Calculated properties

Formula & Symmetry & Case & Method & Remark & Result \\
\hline
C3 Te2 Tm6 & C2/m, No. 12 & - & r2SCAN+rVV10 & 4f moments left out; the magnetic order is undecided & maximum local magnetic moment 0.03 μ_B; μ$_{0M}$ 0.05 T; absolute spin polarisation at the Fermi level 27 % \\
intermetallic Sc$_3$WRe$_5$ & P6$_3$/mcm, No. 193 & - & DFT-r2SCAN & - & shear elastic modulus 77 GPa; modulus of elasticity 208 GPa \\
Al2 As7 Ga4 In2 Sb1 & Pm, No. 6 & hydrogen interstitial (H$_{i}$) & the study of a defect (r2SCAN+rVV10, against HSE06's band edges) & - & defect formation energy at mid-gap under the most favorable growth conditions 1.92 eV \\
CsKSi2 & I41/acd & - & DFT-r2SCAN & - & ε$_∞$ (r2SCAN) 5.98 \\